We ran PBEsol on the solute element In at the (111)-oriented free surface of rhodium metal (Rh) (Fm$\bar{3}$m) (unreconstructed vicinal (332) surface, close-packed B-type steps (triangular microfacet), terrace width 12.3 Å, In adatom in an fcc hollow site on the terrace, one per 8.0 Å of step length) and found that its vertical distance above the unrelaxed terrace plane is 2.17 Å and its shortest In-Rh interatomic distance is 2.71 Å.